linear response in r2SCAN run on ScTa4C4 (I4/m, #87) finished: electron-phonon coupling λ in r2SCAN = 0.21
linear response in r2SCAN run on Tm5Pb3Ge (P6_3/mcm, #193) finished: electron-phonon coupling λ in r2SCAN = 0.45